## baddeleyite-type HfO2, N interstitial defect neighboring a N interstitial defect (N_i–N_i), charge +1, spin 1/2, about C1 symmetry, nucleus: Hf with 7 O at 2.05 to 2.36 Å and 1 N at 2.31 Å, 3.35 Å from the atom with the most spin
DD-PBE0 on HSE06 geometries results
remark: this charge is never the stable one; the isotropic part lacks core polarization
isotropic component of the ¹⁷⁷Hf hyperfine tensor: 12.0 MHz
axial hyperfine constant b of hafnium-177 with A∥ = a + 2b: 1.23 MHz